Simulation summary

According to r²SCAN + dilute-defect thermodynamics, LaSi2 (space group I41/amd) (0.2 at.% excess Si) (remark: this method missed its lab check on diffusion in compounds; a lower path may exist) has an effective activation energy for La-vacancy-mediated diffusion in the basal plane at 300 °C (formation + migration) of 3.32 eV, an effective Ea of diffusion by the divacancy mechanism at 300 °C, basal plane, sum of formation and migration energies of 2.97 eV, an in-plane (basal) effective diffusion activation energy for interstitial La at 300 °C, sum of formation and migration energies of 8.97 eV and an in-plane (basal) effective diffusion activation energy for interstitial Si at 300 °C, sum of formation and migration energies of 2.95 eV.